Calculated properties

compound & system & theory & remark & result \\
\hline
Ce-substituted rutile GeO$_2$ (P42/mnm) ([Ce] = 2.2×10²¹ cm⁻³, 6.25% of Ge sites) & supercell with periodic neutral dopants, lattice constants from r2SCAN for the undoped host, mmm site, no spin-orbit & LAK on r²SCAN geometries & not checked against measurements; another form is close in energy, and other methods may prefer it & band velocity relative to the undoped band's (corrected for the array's band folding, conduction band, at the level that one electron per dopant would reach) 1.02; spectral weight kept by the unfolded band (conduction band, at the level that one electron per dopant would reach) 81 %; share of the band on Ce (conduction band, at the level that one electron per dopant would reach) 1.9 %; share of the band on the replaced atom before doping (conduction band, at the level that one electron per dopant would reach) 3.4 % \\
F-43m phase of AlP with C-for-P substitution at 6.25% of the P positions (doping level 1.5×10²¹ cm⁻³) & periodically repeated neutral dopants, lattice constants fixed at the undoped r2SCAN values, no SOC & r2SCAN & not checked against measurements & band velocity relative to the undoped band's (corrected for the array's band folding, at the Fermi surface) 0.98; spectral weight kept by the unfolded band (at the Fermi surface) 96 %; share of the band on C (at the Fermi surface) 3.1 %; share of the band on the replaced atom before doping (at the Fermi surface) 5.2 % \\
MgZnO$_2$ (Pmc2₁) with 6.25% Sb substitution for Mg (1.3×10²¹ cm⁻³) & ordered alloy, neutral dopant supercell, cell not relaxed after doping (undoped r2SCAN lattice), m site, no spin-orbit & r2SCAN & not checked against measurements; another form is close in energy, and other methods may prefer it; the mass is rough, as the band is strongly mixed & band velocity relative to the undoped band's (corrected for the array's band folding, at the Fermi surface) 0.73 \\